First-principles data

At the HSE06 level, RuCo₂Al(110) surface in Fm3̄m (thickness t = 6.1 Å) shows a magnetic moment per atom of 1.36 μB per atom.
At the TASK level, EuHBr(100) surface in P4/nmm (thickness t = 10.1 Å) shows a magnetic moment per atom of 2.33 μB per atom.
At the LDA level, Cs₂MoOBr₅(100) surface in I4mm (thickness t = 3.7 Å) shows a magnetic moment per atom of 0.11 μB per atom.
According to HSE06, the (11-20) surface of YMnC2 in P63/mmc (8.4 Å film) has a magnetic moment per atom of 0.72 μB per atom.
According to HSE12s, a (001) film of RhPtPd4 (about 13 Å thick (on the ordered crystal's own axes), with Cu for the outermost Pd) has a magnetic moment per atom of 0.60 μB per atom.
At the r²SCAN level, Ti₅Mn₄Cu(110) surface in P4/mmm (thickness t = 8.4 Å) (remark: doubtful) shows a magnetic moment per atom of 0.57 μB per atom.
According to r²SCAN, the (100) surface of InCrO3 in Pnma (5.4 Å film) (remark: not the ground state) has a magnetic moment per atom of 0.60 μB per atom.
According to PBEsol, a (100) film of Ba6CaMg (about 10 Å thick ({110} on the underlying tetragonal axes), with Eu for the outermost Ca) has a magnetic moment per atom of 0.69 μB per atom.
According to r2SCAN+rVV10, ZrCoC(101̄0) surface in P6̄2m (thickness t = 15.4 Å) has a magnetic moment per atom of 0.36 μB per atom.
According to r²SCAN, Ca₄FeMnNiC₅ in Cm has a magnetic moment per atom of 0.41 μB per atom.
At the mBEEF level, a film, in (112̄0) orientation, of BaMoF₆ (around 11 Å in thickness, indices relative to the ordered structure's axes, outermost F exchanged for Br) shows a magnetic moment per atom of 0.25 μB per atom.
At the r2SCAN+rVV10 level, Rh₃NiGa₂ in P3̄m1 shows a magnetic moment per atom of 0.30 μB per atom.